Computed values

We ran rev-vdW-DF2 on decomposition of adsorbed Al(CH$_{2}$CHCH$_{2}$)(CH$_{3}$) to adsorbed Al(CH$_{2}$CHCH$_{2}$) and adsorbed CH$_{3}$ on Al/Ir-terminated IrAl(110) (remark: this method puts whole depositions too far uphill) and found that its reaction energy (each species adsorbed separately) is 0.45 eV.

When the reaction CH2CN* + O* → CHCN* + OH* on Co(0001) is calculated with r2SCAN+rVV10//rev-vdW-DF2 (remark: the same calculation in rev-vdW-DF2 missed its lab check), the activation barrier from the separately adsorbed reactants is 1.05 eV.

When a Cl atom (bonded to Ta) of intact adsorbed TaCl5 on clean Rh(111) (adsorbed at a surface density of 1.01 × 10¹⁴ per cm²) is calculated with r2SCAN+rVV10, the bond length Cl-Ta is 2.36 Å and the height above the adsorbate-free surface's top heavy atom is 4.5 Å.

When Al on Ga's site in beta-Ga2O3 (C2/m) (on the 4i site with 4 O neighbours at a mean 1.85 Å, with the pure elements as reservoirs) is calculated with rev-vdW-DF2 with HSE06 band edges (remark: not checked against measurements), the formation energy with Fermi level in mid gap is -2.88 eV and the most stable charge with Fermi level in mid gap is 0.00 e.

When an ordered monolayer of the phosphonic acid C6H7O3P (R-PO(OH)2 → RPO3* + H2, R = phenyl) on clean Cu(100) (molecular coverage 4.51 nm⁻², 2 per periodic cell) is calculated with rev-vdW-DF2 (remark: not checked against measurements), the reaction energy per molecule (from the uncoated surface and the gas, negative if favourable) is -1.33 eV, the reaction energy per area (from the uncoated surface and the gas, negative if favourable) is -6.0 eV/nm² and the work function of the uncoated surface is 4.81 eV.

When an Al$_{Zn}$ center in wurtzite zinc(II) oxide (charge state +1, free-carrier scattering neglected, defect concentration 1 × 10²⁰ cm⁻³, directionally averaged) is calculated with r2SCAN + T-matrix and Boltzmann transport (remark: this method missed its lab check on dopants that give free carriers; the defect's scattering is probably a little low), the lattice thermal conductivity at 300 K (free paths limited by boundaries to 20 nm) is 9.76 W/(m K), the lattice thermal conductivity at 300 K (free paths limited by boundaries to 100 nm) is 18.5 W/(m K) and the lattice thermal conductivity at 300 K (free paths limited by boundaries to 1000 nm) is 29.8 W/(m K).

When the (N$_{O}$ + Sn$_{Si}$) complex in quartz (silicon dioxide) (P3$_{2}$21) (charge 0, spin 1/2, about C1 symmetry, nucleus: O with 2 Si at 1.61 to 1.62 Å, 2.65 Å from the atom with the most spin) is calculated with r2SCAN on HSE06 geometries (remark: in a test radical the isotropic part was over 25% off the all-electron value), the isotropic ¹⁷O hyperfine coupling a is -5.72 MHz and the axial ¹⁷O hyperfine coupling b (A∥ = a + 2b) is -8.74 MHz.

We ran RPBE//rev-vdW-DF2 on the reaction Ta(NH3)F3* → TaF3* + NH3* on N-terminated ε-TaN(10-11) and found that its activation barrier from the adsorbed reactant is 0.39 eV.

We ran HSE06 ΔSCF on r2SCAN geometries on an O atom (of a hydroxyl; neighbours Zn at 2.09 Å (which has 4 O), In at 2.20 Å (5 O), In at 2.33 Å (6 O); H at 0.984 Å; 0.98 Å from the defect) at interstitial H (charge -1; as a hydroxyl; nearest metals Zn at 2.3 Å, Zn at 2.5 Å, In at 2.8 Å, In at 2.8 Å and Zn at 2.9 Å) in amorphous oxide with a metal composition of In:Ga:Zn = 3:1:2 (remark: a learned potential made the glass; it may ionize in a larger cell; metals trap two of the electrons, and in HSE06 such forms are almost never as stable as charge +1; without the cell's charged background, about 0.2 eV higher per unit of positive charge) and found that its core-level O 1s binding-energy shift (relative to its element's mean in the defect-free film) is 2.01 eV.

We ran r2SCAN+rVV10//rev-vdW-DF2 on the reaction AlH2(acac)* → AlH(acac)* + H* on Al-terminated RuAl(100) (acac: acetylacetonate) (remark: this method puts whole depositions too far uphill) and found that its reaction energy (each species adsorbed separately) is 0.43 eV.

When the band of the umbrella of CH3 bonded to Si (3 modes per cell) at the reacting site after the step Si-H* + SiMe3(NMe2) → Si-SiMe3* + HNMe2 on Si0.5Ge0.5(100)-(2×1), with one H on each dimer atom (1.2 nm² cell) is calculated with rev-vdW-DF2 (remark: one random arrangement of the alloy; the product may have lower forms), the harmonic wavenumber (intensity-weighted mean) is 1228 cm-1.

When a V$_{Ga}$ center in ZB gallium(III) arsenide (charge -2, spin 1/2, about C3v symmetry, nucleus: As with 3 Ga at 2.43 to 2.44 Å, 3.7 Å from the atom with the most spin, mean of 3 alike) is calculated with DFT-HSE06 (remark: sensitive to the k-mesh), the quadrupole coupling eQVzz/h of ⁷⁵As is -48.4 MHz, the field-gradient asymmetry η is 0.08, the net spin on the atom (in its Voronoi cell) is 0.030 electrons, the net s spin on the atom (in its PAW sphere) is 0.003 electrons, the net p spin on the atom (in its PAW sphere) is 0.014 electrons and the net d spin on the atom (in its PAW sphere) is 0.001 electrons.

We ran r2SCAN+rVV10 on anatase TiO$_{2}$(101) after O-to-Br exchange of 0.9 O atoms/nm² (2 Br per O removed), starting from the clean surface (surface unit cell of 1.16 nm²) and found that its mean Bader charge (added Br bonded to 2 Ti) is -0.53 e and its mean Br-Ti bond length (added Br bonded to 2 Ti) is 2.627 Å.

When wurtzite GaN doped with 33.3% Gd on the cation sites ((0001) epitaxial film, +2% biaxial strain, alloy modeled by one Ga$_{32}$Gd$_{16}$N$_{48}$ SQS) is calculated with r2SCAN+rVV10, the mean Bader charge of Ga is 1.60 e, the mean Bader charge of Gd is 1.89 e and the mean Bader charge of N is -1.70 e.

We ran ωB97M-V//ωB97X-D3(BJ) on gaseous Ir(C2H4)(CO) (name: carbonyl(ethylene)iridium) (remark: not checked against measurements) and found that its vertical ionization energy is 7.87 eV and its adiabatic ionization energy is 7.76 eV.

When an In atom (bonded to 6 O; to 5 O without the defect; 3.20 Å from the defect) at interstitial H (charge +1; as a hydroxyl; nearest metals Zn at 2.5 Å, In at 2.6 Å, In at 2.7 Å, In at 2.9 Å and In at 3.2 Å) in amorphous oxide with a metal composition of In:Ga:Zn = 2:1:1 is calculated with DFT-r2SCAN (remark: such values missed their lab check, which had only other elements; a learned potential made the glass), the quadrupole coupling C_Q of ¹¹⁵In is -306 MHz and the field-gradient asymmetry η is 0.44.

When the aqueous cleavage of the Mo-O bond of MoO2(OH)-OMoO2OH (a cluster model of MoO3) by OH⁻ (3 further explicit waters, etchant at 1 mol/L, hydrolysis) is calculated with ωB97M-V/SMD//B3LYP-D4 (remark: this method missed its lab check; the metal has fewer neighbors than in many solids, so may react far more easily than its film; the metal may hold too few waters; ωB97M-V's barriers on metals are below measured ones; forms with a further bridge, which can be much lower, were left out), the gas-phase electronic part of the Gibbs energy barrier at 25 °C is 28.5 kJ/mol, the continuum solvation part of the Gibbs energy barrier at 25 °C is 9.5 kJ/mol, the zero-point part of the Gibbs energy barrier at 25 °C is -11.3 kJ/mol, the thermal enthalpy part of the Gibbs energy barrier at 25 °C is 1.9 kJ/mol and the entropic (-TΔS) part of the Gibbs energy barrier at 25 °C is -4.0 kJ/mol.

When an O atom (bonded to 2 In and 2 Zn; 3.39 Å from the defect) at an O vacancy (charge 0; the missing O was bonded to 3 In; nearest metals In at 1.8 Å, In at 1.9 Å, In at 2.3 Å, Ga at 3.2 Å and Zn at 3.6 Å) in low-density amorphous InGaZnO$_{4}$ (4.75 g/cm³) is calculated with LAK on r2SCAN geometries (remark: such values missed their lab check; a learned potential made the glass), the quadrupole coupling C_Q of ¹⁷O is -2.71 MHz.

We ran r2SCAN+rVV10 on the reaction O-H* + HfI4 → O-HfI3* + HI on m-ZrO$_{2}$(-111) hydroxylated with 4.5 bridging OH nm⁻² (1.33 nm² surface unit cell) (remark: not checked against measurements; other bonds change too) and found that its reaction energy (from the separated reactants to the adsorbed products) is -2.19 eV, its reaction energy (from the separated reactants to the separated products) is -1.61 eV and its desorption energy of the gaseous product is 0.58 eV.

We ran r2SCAN+rVV10//rev-vdW-DF2 on the reaction Mo(NH3)(CO)* → Mo(NH3)* + CO* on Mo/N-terminated β-Mo2N(001) (remark: the same calculation in rev-vdW-DF2 missed its lab check) and found that its activation barrier from the adsorbed reactant is 0.55 eV.

We ran ωB97M-V//ωB97X-D3(BJ) on gas-phase Ta(NH$_{2}$)$_{4}$ fragmentation yielding Ta(NH$_{2}$)$_{3}$ and NH$_{2}$ (remark: not checked against measurements) and found that its bond dissociation energy at 0 K is 3.97 eV.

When trigonal barium disilicide (P-3m1) (after r2SCAN structural relaxation) is calculated with LAK, the ballistic conductance per area (across the (0001) plane) is 0.215 ×10¹⁵ S/m², the ballistic conductance per area (across the (10-10) plane) is 0.243 ×10¹⁵ S/m², the ballistic conductance per area (across the (11-20) plane) is 0.242 ×10¹⁵ S/m² and the ballistic conductance per area (across the (10-11) plane) is 0.230 ×10¹⁵ S/m².

We ran LDA on r2SCAN+rVV10 geometries on a vacuum-separated Hf$_{0.5}$Zr$_{0.5}$O$_{2}$ (-111) slab containing 3 cation layers and constructed from the monoclinic structure (space group P21/c) (interleaved Hf and Zr planes, top and bottom surfaces each with 4 H$_{2}$O adsorbed per 44 Å² cell) (remark: not checked against measurements) and found that its energy relative to the bulk monoclinic (P21/c) phase and free H2O at 0 K is -380.3 meV per cation.

We ran PBEsol on HSE06 geometries on the (N$_{O}$ + N$_{O}$) complex in alpha-aluminium oxide (charge +2, spin 1, about C1 symmetry, nucleus: Al with 4 O at 1.74 to 2.08 Å and 2 N at 1.94 to 2.08 Å, 1.94 Å from the atom with the most spin) (remark: the isotropic part lacks core polarization) and found that its isotropic ²⁷Al hyperfine coupling a is 3.32 MHz and its axial ²⁷Al hyperfine coupling b (A∥ = a + 2b) is 2.71 MHz.

We ran PBE0-D3(BJ)//ωB97X-D3(BJ) on the gas-phase dissociation GeCl2(OEt) → GeCl(OEt) + Cl (remark: not checked against measurements) and found that its bond dissociation energy at 0 K is 1.95 eV.

When Sc4Ru7Ge6 (Im-3m) (r2SCAN structure) is calculated with r2SCAN + spin-orbit coupling + Boltzmann transport with a constant mean free path (remark: not checked against measurements), the transverse orbital magnetoresistance Δρ/ρ (averaged over three axes, with field times mean free path at 100 T nm) is 3.0 %, the transverse orbital magnetoresistance Δρ/ρ (averaged over three axes, with field times mean free path at 1000 T nm) is 81 %, the longitudinal orbital magnetoresistance Δρ/ρ (averaged over three axes, with field times mean free path at 100 T nm) is 1.7 % and the longitudinal orbital magnetoresistance Δρ/ρ (averaged over three axes, with field times mean free path at 1000 T nm) is 21 %.

When the reaction [C4H10N]* + Hf(NMe2)4 → NMe2* + [C4H10N]Hf(NMe2)3 (Hf(NMe2)4 = tetrakis(dimethylamido)hafnium) at a full inhibitor layer of butylamine (bound by BuNH2 → C4H10N* + ½ H2; 6.1 per nm²) on clean W(110) (1.48 nm² surface unit cell) is calculated with rev-vdW-DF2//r2SCAN+rVV10 (remark: not checked against measurements; an inhibitor lifts off the surface, over an unknown barrier; from a constrained structure, not a true saddle), the transition-state energy (relative to the separated reactants) is 7.59 eV and the activation barrier (from the adsorbed state) is 8.10 eV.

We ran DFT-r2SCAN on P21/c ZrO$_{2}$ with 3.12% of the cations replaced by Ba, charge-balanced by O vacancies at 1.56% site concentration (+2% biaxial strain relative to the polar phase's (111) plane, lowest-energy orientation for this phase, one Zr$_{31}$BaO$_{63}$ SQS cell) (remark: not checked against measurements) and found that its mean static permittivity (at fixed strain) is 21.9, its static permittivity normal to the film (at fixed strain, with its long axis at about 55° to the film's normal, its twofold axis at about 55° to the film's normal and the normal within its obtuse angle) is 23.0, its mean optical permittivity is 4.97, its lowest principal static permittivity (at fixed strain) is 18.3, its middle principal static permittivity (at fixed strain) is 23.4 and its highest principal static permittivity (at fixed strain) is 23.9.

We ran ωB97M-V//r2SCAN+rVV10 on the etch step (*Si)SiCl3 → *SiCl + SiCl2(g) (SiCl2 leaving; once the site has reacted with 2 Cl2) on Si(100)-(2×1) surface with every surface dimer terminated by one Cl per atom (surface unit cell of 1.18 nm²) (remark: r2SCAN+rVV10 missed its lab check on barriers; includes the strain of a crowded layer) and found that its activation barrier is 0.94 eV, its reverse barrier (from the adsorbed products) is 0.36 eV and its overall barrier (largest rise from any state to a later one, desorption included) is 0.94 eV.

We ran PBEsol on HSE06 geometries on an O$_{N}$ center in beta-silicon nitride (P6$_{3}$/m) (charge -2, spin 1/2, on the N site with 3 Si at a mean 1.74 Å, about C1 symmetry, nucleus: Si with 1 O at 1.65 Å and 3 N at 1.75 to 1.82 Å, with the most spin) (remark: this charge is never the stable one) and found that its net spin on the atom (in its Voronoi cell) is 0.240 electrons.

When the step edge parallel to [0001] between (10-10) terraces of ruthenium metal (Ru) (P6$_{3}$/mmc) (vicinal surface: (3-1-20), unreconstructed, step height: one layer, terrace width: 6.7 Å, terrace termination: short d$_{12}$, edge termination: lowest PBEsol energy, min. CN: 7 (Ru), reported site: Ru with CN 8, r$_{cut}$ = 3.15 Å) is calculated with DFT-PBEsol, the outward displacement from the bulk site (normal to the vicinal surface) is -0.07 Å, the mean change in its bond lengths from the bulk is -1.5 % and the centre of its occupied d states (relative to the Fermi level) is -2.67 eV.

When monoclinic (P21/c) Hf0.25Zr0.75O2 with Ce on 6.25% of the cation sites (stress-free, one quasi-random Zr23Hf7Ce2O64 cell) is calculated with DFT (LDA) (remark: not checked against measurements), the mean optical permittivity is 5.37.